glassy Ga2O3, 11 O atoms (those within 4 Å of the defect) at an O vacancy (charge +2; the missing O was bonded to 3 Ga; nearest metals Ga at 1.4 Å, Ga at 2.0 Å, Ga at 2.3 Å, Ga at 2.7 Å and Ga at 3.3 Å); DFT-r2SCAN (remark: not checked against measurements; a learned potential made the glass; without the cell's charged background, about 0.2 eV higher per unit of positive charge); mean O 1s binding energy shift in the initial-state approximation, relative to the same atoms without the defect: -0.11 eV